When NaLaTe2 (space group R-3m) is calculated with PBEsol, the mass density is 5.172 g/cm^3, the average nearest-neighbor distance is 3.209 Å, the unit cell dimension a is 4.585 Å, the c is 22.07 Å and the average distance from the Na site to its 6 nearest neighbors is 3.252 Å.
We ran PBEsol on beta-Ti and found that its near-Fermi-level density of states (DOS, window half-width ≈ 0.2 eV) is 2.144 states/eV per atom and its ⟨v$_F$⟩ is 3.124 10⁵ m/s.
We ran HSE06@PBE on Y$_2$PF$_3$ (space group Cmmm) (P = 4 GPa) and found that its calculated energy band gap is 1.80 eV.
Experiment gives unstrained ZnSe0.5Te0.5 (alloy, F-43m) a band gap of 2.12 eV. When ordered ZnSe$_{0.5}$Te$_{0.5}$ (space group R3m) ((0001) biaxial strain, ε = -1%) is calculated with HSE06@PBE, the calculated minimum vertical band gap is 1.256 eV.
We ran HSE03 on an atomically thin sheet of FeBr$_2$ and found that its largest local spin magnetic moment μ$_{spin}$ is 3.635 Bohr magnetons.
When VFe$_2$Sn (space group I4/mmm) ((100) biaxial strain, ε = +1.5%) is calculated with PBE, the near-Fermi-level density of states (DOS, window half-width ≈ 0.4 eV) is 0.783 states/eV per atom, the largest local spin magnetic moment μ$_{spin}$ is 1.528 Bohr magnetons, the E$_{strain}$ is 5.238 meV/atom and the average in-plane stress (tensile positive) is 4.084 GPa.
We ran PET-OMat-S+D3(BJ) (machine-learned potential) on silver indium chloride (AgInCl₄) (space group #166) and found that its second-order elastic constant C$_{11}$ is 29.31 GPa, its second-order elastic constant C$_{12}$ is 36.90 GPa, its second-order elastic constant C$_{13}$ is 29.04 GPa, its second-order elastic constant C$_{33}$ is 43.44 GPa and its second-order elastic constant C$_{44}$ is 17.76 GPa.
We ran PW91 on Pb$_2$HfTiO$_6$ (space group Amm2) and found that its directionally averaged hole effective mass (harmonic mean) is 0.560 m₀.
We ran MACE-MPA-0 (machine-learned potential) on ordered Sn$_{0.1}$Si$_{0.4}$Ge$_{0.5}$ (space group Imm2) (remark: without LO-TO splitting) and found that its highest-frequency Γ mode without LO–TO splitting is 308 cm⁻¹.
We ran LDA on FeSiAs (space group F-43m) (remark: without LO-TO splitting) and found that its highest-frequency Γ mode without LO–TO splitting is 293 cm⁻¹.
When spinel MnRh$_2$O$_4$ (under +4.5% shear between [001] and [110]) is calculated with PBE, the net magnetization is 0.00 μB/atom.
When ordered PbS$_{0.2}$Se$_{0.8}$ (space group R3m) is calculated with SCAN, the volume per atom is 36.5 A^3/atom.
When Be$_{12}$Co (space group I4/mmm) ((001) biaxial strain, ε = -1.5%) is calculated with PET-OMat-S (machine-learned potential), the volume per atom is 7.8 A^3/atom.
We ran optB88-vdW on CuSbF$_4$ (space group Cmmm) (P = 8 GPa) (remark: doubtful) and found that its near-Fermi-level density of states (DOS, window half-width ≈ 0.2 eV) is 0.492 states/eV per atom.
When hexagonal-diamond Ge ((0001) biaxial strain, ε = +1.2%) is calculated with PET-MAD-S 1.6 (machine-learned potential), the frequency of the lowest Γ-point optical mode (negative values denote imaginary frequencies) is 60.53 cm⁻¹.
We ran PBEsol on a sheet of SnSe and found that its calculated energy band gap is 0.70 eV.
When Zn2SSe (space group P-4m2) is calculated with PBEsol, the calculated energy band gap is 1.54 eV.
We ran PBEsol on Cr$_2$CN (space group P4/mmm) (remark: not the ground state) and found that its net magnetization is 0.76 μB/atom.
We ran PET-OMAD-S+D3(BJ) (machine-learned potential) on LaYO3 (space group P3m1) and found that its frequency of the lowest Γ-point optical mode (negative values denote imaginary frequencies) is 144.8 cm⁻¹.
We ran mBJ on Al4P3As (space group P-4m2) (+2.25% biaxial strain in the (001) plane, other dimensions held) and found that its directionally averaged hole effective mass (harmonic mean) is 0.462 m₀.
We ran HSE06+D3(BJ) on Cd3Hg2S3Se2 (space group R3m) (-1.5% biaxial strain in the (0001) plane, other dimensions held) and found that its calculated minimum vertical band gap is 0.658 eV.
When YLuPBi (space group R3m) is calculated with PBE, the mass density is 8.052 g/cm^3, the average nearest-neighbor distance is 2.888 Å, the unit cell dimension a is 4.127 Å, the c is 21.13 Å and the average distance from the P site to its 6 nearest neighbors is 2.828 Å.
When B2 NiAl ((111) biaxial strain, ε = +1.6%) is calculated with r2SCAN, the near-Fermi-level density of states (DOS, window half-width ≈ 0.2 eV) is 0.409 states/eV per atom, the ⟨v$_F$⟩ is 7.433 10⁵ m/s, the E$_{strain}$ is 7.052 meV/atom and the average in-plane stress (tensile positive) is 6.221 GPa.
We ran MACE-MPA-0 (machine-learned potential) on B4 MgS (hexagonal wurtzite as starting point) and found that its Debye characteristic temperature from elastic data is 362.2 K.